- low-density a-InGaZnO<sub>4</sub> (ρ = 4.75 g/cm³), Ga atom (bonded to 4 O; 3.96 Å from the defect) at an O vacancy (charge +2; the missing O was bonded to 2 In and 1 Ga; nearest metals In at 1.9 Å, In at 2.5 Å, Ga at 2.7 Å, Ga at 3.4 Å and In at 3.8 Å): LAK on r2SCAN geometries (remark: such values missed their lab check; a learned potential made the glass) ⁷¹Ga quadrupolar coupling constant C_Q 13.3 MHz
- α-cristobalite SiO<sub>2</sub>(101) at a coverage of 4.9 NH<sub>2</sub> nm⁻², band of the Hf-N stretch of N bonded to two C and Hf (mixed with the rock of CH3 bonded to C; rock of CH3 bonded to N; 2 modes per cell) at the reacting site after the step N-H* + Hf(NEtMe)4 → N-Hf(NEtMe)3* + HNEtMe, computational cell 1.6 nm² in area: rev-vdW-DF2 (remark: one of several forms of this termination; the product may have lower forms) bond length averaged over the stretching bonds 2.073 Å